Computed values

Cl2CuK [#123]; AM05; formation energy: -0.92 eV per atom
NbO8Ti3 [#21]; DFT-LDA (remark: doubtful: it includes the strain energy of another functional's geometry); formation energy: -3.32 eV per atom
Cu3SiTe [#47]; PET-OMAD-S (machine-learned potential); formation energy: 0.32 eV per atom
Ge2PdPt [#26]; MACE-MPA-0 (machine-learned potential); formation energy: -0.48 eV per atom